{"compound": "tetragonal KCaAs (potassium calcium arsenide)", "space_group": "P4/nmm, no. 129", "method": "TASK", "remark": "doubtful", "mh* (harmonic average over directions) [m_0]": 3.096}
{"compound": "rhombohedral Al6Si5 (aluminum silicide)", "space_group": "R-3c, no. 167", "method": "DFT (LDA)", "mh* (harmonic average over directions) [m_0]": 0.340}
{"compound": "In3Al2P3As2", "space_group": "R3m", "method": "DFT-PBEsol", "mh* (harmonic average over directions) [m_0]": 0.168, "Voigt–Reuss–Hill shear modulus [GPa]": 34.17, "Hill-averaged Young's modulus [GPa]": 87.91, "single-crystal elastic constant C11 [GPa]": 120.5, "single-crystal elastic constant C12 [GPa]": 45.51}
{"compound": "cubic TlRbSe (thallium rubidium selenide)", "space_group": "F-43m, no. 216", "method": "DFT-PBEsol", "mh* (harmonic average over directions) [m_0]": 0.967, "single-crystal elastic constant C11 [GPa]": 32.20, "single-crystal elastic constant C12 [GPa]": 15.42, "single-crystal elastic constant C44 [GPa]": -4.44}
{"compound": "tetragonal YCuS2 (yttrium copper sulfide)", "space_group": "P-421m, no. 113", "method": "MS1", "remark": "doubtful", "mh* (harmonic average over directions) [m_0]": 1.137}
{"compound": "monoclinic Cs2MgPbSeS3", "space_group": "Cm, no. 8", "method": "DFT-PBEsol", "mh* (harmonic average over directions) [m_0]": 0.634, "Voigt–Reuss–Hill shear modulus [GPa]": 11.57, "Hill-averaged Young's modulus [GPa]": 29.52, "maximum zone-centre vibrational frequency of the computational cell [cm^-1]": 317.3, "mixing energy relative to Cs2MgPbSe4 and Cs2MgPbS4 in the I-42m structure [meV atom⁻¹]": 1.657, "Hill-averaged Poisson ratio": 0.276}
{"compound": "Mg2Cd2HgS5", "space_group": "Imm2", "method": "DFT-r2SCAN", "mh* (harmonic average over directions) [m_0]": 0.504}
{"compound": "tetragonal CsKH2I4", "space_group": "I422, no. 97", "method": "DFT-PBEsol", "mh* (harmonic average over directions) [m_0]": 0.812, "Voigt–Reuss–Hill shear modulus [GPa]": 3.65, "Hill-averaged Young's modulus [GPa]": 9.72, "single-crystal elastic constant C11 [GPa]": 14.97, "single-crystal elastic constant C12 [GPa]": 12.26}
{"compound": "triclinic NaHgBiBr3Cl3", "space_group": "P1, no. 1", "method": "r2SCAN+D4", "mh* (harmonic average over directions) [m_0]": 2.037}
{"compound": "tetragonal Fr2CdH4 (francium cadmium hydride)", "space_group": "I4/mmm, no. 139", "method": "DFT-r2SCAN", "remark": "doubtful", "mh* (harmonic average over directions) [m_0]": 1.389}
{"compound": "BeMg3S2Se2", "space_group": "R3m", "method": "DFT-PBEsol", "mh* (harmonic average over directions) [m_0]": 0.620, "Voigt–Reuss–Hill shear modulus [GPa]": 19.04, "Hill-averaged Young's modulus [GPa]": 51.44, "single-crystal elastic constant C11 [GPa]": 86.47, "single-crystal elastic constant C12 [GPa]": 41.38}
{"compound": "monoclinic ScClIBr", "space_group": "C2, no. 5", "method": "rVV10", "mh* (harmonic average over directions) [m_0]": 1.000, "Voigt–Reuss–Hill shear modulus [GPa]": 6.65, "Hill-averaged Young's modulus [GPa]": 17.29, "maximum zone-centre vibrational frequency of the computational cell [cm^-1]": 300.4, "mixing energy relative to ScClI2 and ScClBr2 in the C2/m structure [meV atom⁻¹]": 3.863, "Hill-averaged Poisson ratio": 0.301}
{"compound": "monoclinic BaSbO3", "space_group": "C2/m, no. 12", "method": "DFT-PBEsol", "remark": "doubtful", "mh* (harmonic average over directions) [m_0]": 0.640}
{"compound": "tetragonal CuAl3P2Te2", "space_group": "P-4m2, no. 115", "method": "DFT-PBEsol", "remark": "doubtful", "mh* (harmonic average over directions) [m_0]": 0.350}
{"compound": "trigonal MgZn2Se3 (magnesium zinc selenide)", "space_group": "P3m1, no. 156", "method": "DFT-r2SCAN", "mh* (harmonic average over directions) [m_0]": 0.353}
{"compound": "Ag2CdTiTe4", "space_group": "I-42m", "method": "revTPSS", "mh* (harmonic average over directions) [m_0]": 0.692}
{"compound": "triclinic RbTaOI3Br", "space_group": "P1, no. 1", "method": "DFT-PBEsol", "remark": "doubtful", "mh* (harmonic average over directions) [m_0]": 0.858}
{"compound": "triclinic HHgCl3", "space_group": "P-1, no. 2", "method": "r2SCAN+D4", "mh* (harmonic average over directions) [m_0]": 1.781}
{"compound": "Li6AsSb", "space_group": "P-6m2", "method": "DFT (LDA)", "mh* (harmonic average over directions) [m_0]": 0.419}
{"compound": "LuWN3", "space_group": "P21/m", "method": "DFT (LDA)", "mh* (harmonic average over directions) [m_0]": 0.661}
{"compound": "tetragonal Ca4BiTe2Br", "space_group": "I4/mmm, no. 139", "method": "DFT-PBEsol", "mh* (harmonic average over directions) [m_0]": 0.399, "Voigt–Reuss–Hill shear modulus [GPa]": 22.20, "Hill-averaged Young's modulus [GPa]": 55.16, "single-crystal elastic constant C11 [GPa]": 88.64, "single-crystal elastic constant C12 [GPa]": 12.85}
{"compound": "monoclinic Ag3Sb11 (silver antimonide)", "space_group": "Cm, no. 8", "method": "DFT (LDA)", "remark": "doubtful", "mh* (harmonic average over directions) [m_0]": 0.549}
{"compound": "AlVO4", "space_group": "C2/m", "method": "HSE12", "remark": "doubtful", "mh* (harmonic average over directions) [m_0]": 3.230}
{"compound": "orthorhombic CaMg2CdO4 (calcium magnesium cadmium oxide)", "space_group": "Cmmm, no. 65", "method": "v2-sregTM", "remark": "doubtful", "mh* (harmonic average over directions) [m_0]": 0.933}
{"compound": "tetragonal KAcSn2Se4 (potassium actinium tin selenide)", "space_group": "I4/mmm, no. 139", "method": "DFT-HSE06", "mh* (harmonic average over directions) [m_0]": 0.090}
{"compound": "rhombohedral Sr2AuP (strontium gold phosphide)", "space_group": "R3m, no. 160", "method": "DFT-r2SCAN", "remark": "doubtful", "mh* (harmonic average over directions) [m_0]": 1.656}
{"compound": "tetragonal CaMgW2O8 (calcium magnesium tungsten oxide)", "space_group": "I-4, no. 82", "method": "DFT (LDA)", "remark": "doubtful", "mh* (harmonic average over directions) [m_0]": 1.868}
{"compound": "InPO4", "space_group": "I41/amd", "method": "DFT-PBEsol", "mh* (harmonic average over directions) [m_0]": 3.808, "Voigt–Reuss–Hill shear modulus [GPa]": 62.10, "Hill-averaged Young's modulus [GPa]": 163.8, "single-crystal elastic constant C11 [GPa]": 238.2, "single-crystal elastic constant C12 [GPa]": 39.92}
{"compound": "Cs2TlPO4", "space_group": "Imm2", "method": "r2SCAN+D3(BJ)-ATM", "remark": "doubtful", "mh* (harmonic average over directions) [m_0]": 2.863}
{"compound": "Cs3PS3", "space_group": "R3m", "method": "DFT-PBEsol", "mh* (harmonic average over directions) [m_0]": 2.221}
{"compound": "trigonal K3Ta2SbO9", "space_group": "P-3m1, no. 164", "method": "BLYP", "remark": "doubtful", "mh* (harmonic average over directions) [m_0]": 1.392}
{"compound": "orthorhombic YTaN2O", "space_group": "Ima2, no. 46", "method": "r2SCAN-L", "mh* (harmonic average over directions) [m_0]": 1.599}